Calculated properties

[DFT (PBEsol)] a-Si₃N₄ surface (4.3 NH₂ nm⁻², 4.3 NH nm⁻²), band of the twist of NH2 bonded to Hf and Si (one mode per cell) at the reacting site after the step N-H* + HfCl4 → N-HfCl3* + HCl, 1.2 nm² cell (remark: not checked against measurements; one small patch, and a learned potential made the glass; the product may have lower forms; rough, from few k-points): infrared intensity per cell, sum of the two in-plane polarizations = 420 km/mol
[HSE06 on r2SCAN+rVV10 geometries] an NbOI2-type monolayer of NbOFCl (Cl and F on alternate bridges, with the metals paired across Cl), relaxed from a polar start (remark: not checked against measurements; another form is lower than the polar one): in-plane component of the 2D polarization = 135 pC/m, effective charge per metal atom averaged over the polar displacement = 9.7 e
[PBEsol ΔSCF on r2SCAN geometries] amorphous Al₂O₃ layer between (110)-oriented molybdenum electrodes with an additional 6.2 oxygen atoms per square nanometre, Al atom (bonded to 4 O at 1.79 to 2.08 Å; 1.9 Å from the defect's centre; 2.9 Å into the amorphous Al2O3 from the electrode's outer plane) at an O vacancy (3.7 Å into the amorphous Al2O3 from the electrode's outer plane) in a stack (remark: atoms' shifts narrowly missed their lab check; one small model of the interface; the stack has a lower, rebuilt form; a final state screened by an electron from the metal, up to 1 eV under the poorly screened one; the shift's zero is unsure by a few tenths of an eV; the frozen core made Al's shifts 12% off in test molecules): Al 2p core-level shift relative to the mean binding energy 3 to 5.5 Å from the metal in defect-free amorphous Al₂O₃ = -0.30 eV, initial-state contribution to the Al 2p core-level shift relative to the average line 3 to 5.5 Å from the metal in defect-free amorphous Al₂O₃ = 0.76 eV, core-hole screening contribution to the Al 2p binding energy shift, referenced to the average over sites 3–5.5 Å from the metal in defect-free a-Al₂O₃ = -1.06 eV
[LAK on r2SCAN geometries] amorphous indium-gallium oxide (3:1 In:Ga), In atom (bonded to 5 O at 2.12 to 2.22 Å) (the higher in coupling of 2 such), defect-free, quenched sample 8 (remark: such values missed their lab check, which had only other elements; a learned potential made the glass): ¹¹⁵In NMR quadrupolar coupling parameter C_Q = -127 MHz
[harmonic transition-state theory on optB88-vdW//rev-vdW-DF2] reaction Ti(N(CH3)2)3(Cp)* → Ti(N(CH3)2)2(Cp)* + N(CH3)2* on Si/Ti-terminated C54-TiSi2(131) (axes a < b < c) (remark: the same calculation in rev-vdW-DF2 missed its lab check on barriers; an adsorbate's ring lies on the surface, and has nearly left its metal): base-10 logarithm of the forward reaction rate constant in s⁻¹ at 200 °C = 3.6, base-10 logarithm of the forward reaction rate constant in s⁻¹ at 300 °C = 5.3, base-10 logarithm of the forward reaction rate constant in s⁻¹ at 400 °C = 6.5
[hybrid DFT (HSE06)] alpha-Al2O3 (R-3c), Cl on O's site next to Zr on Al's site, charge +1, spin 1/2, about C1 symmetry, nucleus: Zr with 5 O at 2.01 to 2.27 Å and 1 Cl at 2.39 Å, part of the defect and with the most spin (remark: hardly checked against measurements for such a metal; much of the isotropic part may be the PAW potential's error; the isotropic part is numerically unsure by about 3 MHz; the orbital term is left out, and may be large; the isotropic part lacks core polarization): A(⁹¹Zr) principal value (smallest in magnitude) = 81.5 MHz, intermediate-magnitude principal value of the ⁹¹Zr hyperfine tensor = 109 MHz, A(⁹¹Zr) principal value (largest in magnitude) = 168 MHz
[transition-state theory on RPBE//r2SCAN+rVV10] Ge(111) with a single hydrogen atom chemisorbed on each first-layer germanium atom, etch step (*Ge)GeH(OH)2 + HF(g) → *GeH + GeHF(OH)2(g) (HF breaking the last Ge-Ge back bond), 1.25 nm² cell (remark: r2SCAN+rVV10 missed its lab check on barriers): log10 of the elementary-step rate per free surface site in s⁻¹ from the gas at p = 1 Torr and T = 25 °C = -23.1, log10 of the elementary-step rate per free surface site in s⁻¹ from the gas at p = 1 Torr and T = 250 °C = -12.1, log10 of the elementary-step rate per free surface site in s⁻¹ from the gas at p = 1 Torr and T = 600 °C = -6.1, log10 of the elementary-step rate constant in s⁻¹ from the adsorbed state at T = 25 °C = -16.1, log10 of the elementary-step rate constant in s⁻¹ from the adsorbed state at T = 250 °C = -3.7
[ωB97M-V/C-PCM//B3LYP-D4] Ge(GeH₃)₃-GeH₃ + H₂O₂ reaction in water (Ge–Ge bond oxidation, Ge cluster model), 3 further explicit waters, etchant at 1 mol/L, one-step oxidation (remark: this method missed its lab check): Gibbs energy barrier ΔG‡ from separated reactants, Ge-Ge and O-O rupture with 2 Ge-O bonds formed, 25 °C = 179.6 kJ/mol
[LAK on r2SCAN geometries] amorphous Ga-Zn oxide (Ga:Zn = 2:1), Ga atom (bonded to 4 O at 1.81 to 1.91 Å), defect-free, quenched sample 8 (remark: such values missed their lab check; a learned potential made the glass): C_Q(⁷¹Ga) = 18.5 MHz
[r2SCAN+rVV10] Ru(0001), with a quarter layer of O in hcp hollows (2×2), band of the rock of CH2 bonded to C and Zn (mixed with the rock of CH3 bonded to C; one mode per cell) at the reacting site after the step ZnEt2 → ZnEt* + Et*, 1.0 nm² cell (remark: not checked against measurements; the product may have lower forms): IIR per cell (E ⊥ surface) = 0.0 km/mol
[hybrid DFT (HSE06)] ZnInGaO₄ (R3m), substitutional gadolinium impurity at the indium site (GdIn), ordered model, neutral (remark: its small supercell probably lowers the symmetry): d(Gd–O) for the 3 closest O atoms = 2.26 Å, longitudinal force constant ΦL(Gd–O) for the 3 O atoms nearest to Gd = 4.8 eV/Å², distance from Gd to each of its 4th through 6th closest O neighbors = 2.31 Å, Gd–O stretching force constant for the 4th to 6th nearest O atoms = 3.0 eV/Å²
[DFT (r2SCAN)] Ti₂AlC (P6₃/mmc), MAX-phase structure, in tension along [0001], other stresses relaxed: tensile modulus at low strain = 274 GPa
[DD-PBE0 on HSE06 geometries] HfO2 (Pca21), Mg on Hf's site next to a vacancy of O, charge -1, spin 1/2, on the O site with 3 Hf at a mean 2.10 Å, about C1 symmetry, nucleus: O with 4 Hf at 2.10 to 2.32 Å, 2.2 Å from the atom with the most spin (remark: the electron may be partly the host's own): Fermi contact hyperfine coupling a_iso of ¹⁷O = -17.7 MHz, anisotropic part b of the ¹⁷O hyperfine interaction (A∥ = a_iso + 2b) = -4.71 MHz, ¹⁷O CQ = -1.03 MHz, Voronoi spin population of the atom = 0.076 electrons
[r2SCAN ΔSCF on HSE06 geometries] amorphous Al₂O₃ with an amorphous ZrO₂ overlayer, O atom (bonded to 3 Al at 1.74 to 1.85 Å; 2.4 Å from the defect's centre; 3.0 Å into the amorphous Al2O3 from the interface) at an O vacancy (charge 0; 2.0 Å into the amorphous Al2O3 from the interface) in a stack (remark: atoms' shifts narrowly missed their lab check; one small model of the interface): O 1s core-level shift relative to the same atom in the defect-free structure = 0.27 eV
[r2SCAN+rVV10] extra hydrogen atom in an interstitial position near the boundary between Al₂O₃ (amorphous) and MoS₂ (monolayer), 5.7 Å into the amorphous Al2O3 from interface 2, bonded to 1 O at charge +1, bonded to 2 Al at charge -1 (remark: one site in one model; shallow levels aren't counted; its depth differs with its charge): stable charge state across the band gap of monolayer MoS₂ = 1 e
[ωB97X-D3(BJ)] the gas-phase silylation NbCl5 + Si2Cl6 → Nb(SiCl3)Cl4 + SiCl4: Nb-Si bond length in the first product (bond formed by the reaction) = 2.57 Å, Mayer bond order of the first product's new niobium–silicon bond = 0.92, Nb Hirshfeld charge (first product) = 0.61 e, r_Si–Cl (new bond in product 2) = 2.02 Å, Mayer bond order (MBO) of the newly formed Si–Cl bond in the second product = 1.25, q_Hirshfeld(Si) in product 2 = 0.34 e
[DFT (r2SCAN)] amorphous indium-gallium oxide (1:2 In:Ga), Ga atom (with a share of the trapped electrons; neighbours O at 1.90, 1.91 and 1.95 Å; nearest metal In at 2.69 Å; 1.46 Å from the defect) at an O vacancy holding one H (charge -1; as H on metal; the missing O was bonded to 1 In and 2 Ga; nearest metals Ga at 1.5 Å, In at 1.6 Å, Ga at 2.3 Å, Ga at 3.3 Å and In at 3.4 Å) (remark: such values missed their lab check; a learned potential made the glass; metals trap two of the electrons, and in HSE06 such forms are almost never as stable as charge +1): C_Q(⁷¹Ga) = -18.5 MHz, ηQ = 0.79
[DD-r2SCAN] HfZrO₄ (Pc), substitutional nitrogen impurity at the oxygen site (NO), on the O site with 1 Hf + 2 Zr neighbours at a mean 2.11 Å, net spin 0 μB at charge +3 and 1 μB at charge +2, in a metastable form at charge +2 (remark: it has rearranged away from the named sites; a lower electronic state was found; the carrier changes its orbital on the way; one vibration describes it poorly; such barriers missed their lab check, and real ones can be far lower): Marcus barrier for electron capture in charge state +3 = 0.15 eV
[transition-state theory with Eckart tunneling on ωB97M-V//ωB97X-D3(BJ)] gas-phase transfer of the allyl ligand from CpMo(CO)2(allyl) to GeH₄, yielding CpMo(CO)2H and GeH₃CH₂CHCH₂ (remark: not checked against measurements): log10 k at 100 °C (high-pressure limit, k in cm³ molecule⁻¹ s⁻¹) = -36.3, log10 k at 200 °C (high-pressure limit, k in cm³ molecule⁻¹ s⁻¹) = -31.5, log10 k at 300 °C (high-pressure limit, k in cm³ molecule⁻¹ s⁻¹) = -28.3, log10 k at 400 °C (high-pressure limit, k in cm³ molecule⁻¹ s⁻¹) = -26.0
[rev-vdW-DF2] the reaction CH3CHCHC(CH3)O* → CH3CCHC(CH3)O* + H* on Al/Ru-terminated RuAl(110): C-H bond length in the transition state (breaking bond) = 1.56 Å, rigid-slab imaginary frequency at the first-order saddle point, given as a positive number = 805 cm⁻¹, net Bader charge on the adsorbate in the activated complex = -1.17 e, ΔE_ZPE‡ for the forward reaction = -0.17 eV
[r2SCAN on HSE06 geometries] wurtzite AlN (P63mc), Ge on Al's site next to interstitial N, charge +1, spin 1/2, about Cs symmetry, nucleus: N with 1 N at 1.34 Å and 3 Al at 1.85 to 2.22 Å, part of the defect, 1.34 Å from the atom with the most spin: CQ(¹⁴N) = -4.78 MHz, Voronoi spin population of the atom = 0.257 electrons
[ωB97M-V//r2SCAN+rVV10] GaMe3 adsorbed on α-cristobalite SiO2(101) with 4.9 OCH3 per nm², coverage 0.61 per nm², reacted: split into GaC2H6 (on O) and C2H6 (with CH3 from the surface, unbound), 1 Ga-C bond opened (remark: not checked against measurements; other products may be lower): ΔE_ads, reactive, from the gas phase (exothermic < 0) = -2.35 eV
[r2SCAN-D4//ωB97X-D3(BJ)] pre-reaction complex of the gas-phase ligand exchange WO(CH₃)F₃ + Al(CH₃)₃ → WO(CH₃)₂F₂ + Al(CH₃)₂F, singlet (remark: not checked against measurements): relative enthalpy at 298 K (vs. separated reactants) = -43.2 kJ/mol
[DFT (r2SCAN)] t-Hf₀.₅Zr₀.₅O₂:Gd (P42/nmc) with 12.5% Gd on the cation sublattice and 3.12% charge-compensating V_O on the O sublattice, clamped to the polar phase's (111) plane at 0% biaxial strain, in its own lowest orientation, one quasi-random Hf14Zr14Gd4O62 cell (remark: the same calculation in r2SCAN+rVV10 missed its lab check; the tetragonal cell is distorted, and is tetragonal only on average; nearer to cubic than to tetragonal): energy above the polar Pca2_1 film = -15.0 meV per formula unit